DFT results

An O atom (neighbours Ga at 1.86 Å (which has 4 O), In at 2.12 Å (3 O), In at 2.17 Å (6 O); 3.28 Å from the defect) at an O vacancy (charge +1; the missing O was bonded to 1 In and 2 Ga; nearest metals In at 1.6 Å, Ga at 2.6 Å, Ga at 3.1 Å, Zn at 3.3 Å and Ga at 3.4 Å) in amorphous multicomponent oxide with In, Ga and Zn cations in a mole ratio of 1:4:1 was studied in HSE06 on r2SCAN geometries (remark: not checked against measurements; a learned potential made the glass; this form is never the stable one in HSE06), where its contact hyperfine parameter for O-17 equals -62.7 MHz, its smallest-magnitude ¹⁷O A-tensor principal component equals -52.9 MHz, its principal ¹⁷O HFCC (middle in magnitude) equals -53.1 MHz and its principal value of A(¹⁷O) with the largest magnitude equals -82.0 MHz.

Within LAK on r2SCAN geometries, an O atom (neighbours Ga at 1.81 Å (which has 3 O), Zn at 1.94 Å (4 O), In at 2.13 Å (5 O); 3.21 Å from the defect) at an O vacancy holding two H (charge +1; as H2; the missing O was bonded to 2 In, 1 Ga and 1 Zn; nearest metals Zn at 2.2 Å, Ga at 2.3 Å, In at 2.6 Å, In at 2.6 Å and Ga at 3.2 Å) in low-density amorphous InGaZnO<sub>4</sub> (4.75 g/cm³) (remark: not checked against measurements; a learned potential made the glass; this form is never the stable one in HSE06) is found to have a contact hyperfine parameter for O-17 of -30.6 MHz, a smallest-magnitude ¹⁷O A-tensor principal component of -21.7 MHz, a principal ¹⁷O HFCC (middle in magnitude) of -22.0 MHz and a principal value of A(¹⁷O) with the largest magnitude of -48.2 MHz.